According to r²SCAN, Cu3Ga3SnSe8(001) surface (space group P-4) has a surface energy σ of 0.5 J m⁻².
According to r²SCAN, Co2N (space group Pnnm) has a maximum on-site magnetic moment of 1.10 Bohr magnetons, a spontaneous magnetization of 0.00 T, an absolute spin polarisation at the Fermi level of 0.00 % and a FM stabilisation energy against the most favourable competing order of -28 meV per magnetic atom.
According to r²SCAN, TaNb2Al (space group Cmmm) has a bulk modulus B of 166 GPa.
According to r²SCAN, La6Rh3Pd(10-11) surface (space group R3) has a surface energy σ of 0.8 J m⁻².
At the r²SCAN+rVV10 level, TaTeS (space group P21/m) shows a modulus of rigidity of 22 GPa and a Young's modulus (Y) of 56 GPa.
At the HSE06 level, Ag2CuSbSe4 (space group I-4) shows a calculated E_g (direct) of 0.30 eV.
At the r²SCAN with the gap of HSE06, with independent particles level, Sr2PrSbO6 (space group Fm-3m) shows a k (film, λ = 193 nm) of 0.15 and a film RI at 193 nm of 2.57.
At the r²SCAN level, Ru2HfGe (space group Fm-3m) shows a net magnetic moment μ of 0.0 μ_B/atom.
At the r²SCAN+rVV10 level, Ca4SbBr5 (space group Cmmm) shows a density ρ of 3.50 g cm⁻³, a formation energy with respect to competing phases of 33 meV/atom and an atomization energy per atom of 3.92 eV atom⁻¹.
At the r²SCAN level, TiCuGa2(101) surface (space group P4/mmm) shows a surface energy σ of 1.8 J m⁻².
At the r²SCAN level, Mg6GaO8 (space group Fm-3m) shows a maximum on-site magnetic moment of 0.16 Bohr magnetons, a spontaneous magnetization of 0.08 T and an absolute spin polarisation at the Fermi level of 100 %.
At the r²SCAN+rVV10 level, Mg2GaSbN4 (space group Pc) shows a formation energy per atom of -0.6 eV atom⁻¹.
According to HSE06, Li3AuO3 (space group P42/mnm) has a calculated E_g (direct) of 3.83 eV.
At the r²SCAN with the coupling to phonons level, LaNi2Al5 (space group Immm) shows an electronic heat capacity coefficient calculated with r2SCAN, after any correction for spin-orbit interaction of 7.26 mJ/(mol K²).
According to phonons alone in r²SCAN, at 300 K, C49 TiSi2 (space group Cmcm) has a r2SCAN electron mean free path at room temperature, including any spin-orbit correction of 13.9 nm and a phonon-limited electrical resistivity at room temperature of 17.19 μΩ·cm. As measured, it has a resistivity of 60 μΩ cm (C49).
According to r²SCAN+rVV10, Pb2La4I3 (space group P-3m1) has a bulk modulus B of 28 GPa.
According to a fit to the RPA's screening (on r²SCAN's bands), YTa7O19 (space group P-6c2) has a screening parameter of 1.35 Å⁻¹.
At the r²SCAN level, the (101) surface of Nb4Ni4Si7 (space group I4/mmm) (no spin) shows a surface energy σ of 2.1 J m⁻².
According to r²SCAN+U with the gap of HSE06, with independent particles, Sr2GaNbO6 (space group I4/m) (gap: HSE06, wavelength: 193, period: 100, width: 30, height: 200) has a film RI at 193 nm of 2.16 and a k (film, λ = 193 nm) of 1.23.
At the Meep, on r²SCAN with the gap of G0W0@r²SCAN level, MgCd2ZnTe4 (space group I-4) (gap: G0W0, wavelength: 248, period: 100, width: 30, height: 150) shows a 248 nm extinction ratio as a wire-grid polarizer of 40.7 dB and a WGP transmittance at 248 nm of 35 %.
According to r²SCAN, Ti8C2N3 (space group C2/m) has a transport spin polarization (negative if minority spins dominate) of 0.00 %, a lowest plasma frequency ω_p along any direction of 2.35 eV, a largest principal value of the plasma frequency tensor of 3.32 eV, a resistivity–mean free path product of 17.0 10⁻¹⁶ Ω m², a (ρλ)_min (best transport axis) of 13.6 10⁻¹⁶ Ω m² and a worst-axis ρλ product of 22.7 10⁻¹⁶ Ω m².
At the r²SCAN+rVV10 level, In4SnTe7(110) surface (space group Pmn21) (remark: perhaps lowered by a distortion) shows a surface energy σ of 0.4 J m⁻².
According to r²SCAN, BaAg2Zn3 (space group P6/mmm) has a volume of 21 A^3/atom.
At the r²SCAN level, SrY2O4 (space group Pnma) shows a r2SCAN Boltzmann-transport lattice thermal conductivity κ_l along the best-conducting direction at room temperature of 7.18 W/m-K.